Calculated properties

formula  space group  case  method  remark  initial-state contribution to the Ti 2p XPS binding-energy shift from the pristine crystal, averaged over 4 atoms 3.1 Å from the defect centre [eV]  initial-state contribution to the Ti 2p XPS binding-energy shift from the pristine crystal, averaged over 4 atoms 3.8 Å from the defect centre [eV]
anatase TiO2  I41/amd  Sb on Ti's site, charge +1  r2SCAN  such values missed their lab check, which had only other elements  0.07  0.10